Formula, Space group, System, Method, Result
ScCu2In3, P6/mmm, -, r²SCAN, "near-Fermi-level density of states (DOS, window half-width ≈ 0.2 eV) 0.344 states/eV per atom"
tetragonal AlOsMn, P4/nmm, "ε = +2% along [100], all other strain components zero", HLE17, "near-Fermi-level density of states (DOS, window half-width ≈ 0.2 eV) 1.008 states/eV per atom"
cubic SnPdRhHf, F4̄3m, in the unit cell of HfRhNiSn, r2SCAN-L, "near-Fermi-level density of states (DOS, window half-width ≈ 0.2 eV) 0.550 states/eV per atom; average band velocity magnitude at E_F 4.070 10⁵ m/s"
orthorhombic AlZn₂AgSr, Imm2, -, LDA, "near-Fermi-level density of states (DOS, window half-width ≈ 0.2 eV) 0.526 states/eV per atom"
trigonal Zn₂Pd, P3̄m1, -, GGA-PBEsol, "near-Fermi-level density of states (DOS, window half-width ≈ 0.2 eV) 0.343 states/eV per atom; average band velocity magnitude at E_F 8.548 10⁵ m/s"
tetragonal ScLaS₂, P4/mmm, in the unit cell of LaYS₂, r2SCAN+rVV10, "near-Fermi-level density of states (DOS, window half-width ≈ 0.2 eV) 0.690 states/eV per atom; average band velocity magnitude at E_F 5.365 10⁵ m/s"
hexagonal InCr₂B, P6₃/mmc, in the unit cell of Cr₂AlB, HSE, "near-Fermi-level density of states (DOS, window half-width ≈ 0.2 eV) 0.310 states/eV per atom; spin polarization near the Fermi level -14.73 %; largest local magnetic moment (spin contribution) 0.646 Bohr magnetons"
Au4AgSn3, Pmm2, -1% uniaxial strain along [001], TM, "near-Fermi-level density of states (DOS, window half-width ≈ 0.2 eV) 0.390 states/eV per atom"